Formula & Space group & Method & ΔH$_f$ [eV per atom] & lab value \\
\hline
Y$_2$ZnS & Cmcm, orthorhombic & DFT-r2SCAN & -1.34 & - \\
Rb$_2$BaOsO$_6$ & C2/m, monoclinic & DFT-r2SCAN & -1.79 & - \\
ThOSe & P4/nmm, tetragonal & r²SCAN+rVV10 & -3.27 & - \\
K$_4$TeO$_4$ & P-1, triclinic & DFT-r2SCAN & -1.52 & - \\
Hf$_2$TaVN$_2$ & P4mm, tetragonal & DFT-r2SCAN & -1.31 & - \\
Ca2LaCuF8 & I4/mmm & DFT-r2SCAN & -3.73 & - \\
Dy$_2$Fe$_{14}$Al$_3$ & R3m, rhombohedral & DFT-r2SCAN & -0.13 & - \\
CuHg2GaS4 & Cm & DFT-HSE06 & -0.43 & - \\
Li$_3$NbS$_4$ & P-43m, cubic & DFT-r2SCAN & -1.30 & - \\
Li$_5$VSi$_2$O$_8$ & P2$_1$, monoclinic & r²SCAN+U & -2.66 & - \\
CaB2O4 & P21/c & r²SCAN+U & -2.99 & CaB2O4 (Pbcn): formation enthalpy -2077 kJ/mol, or -3.075 eV/atom (298 K) \\
Nb$_3$Si & I-4, tetragonal & DFT-r2SCAN & -0.45 & - \\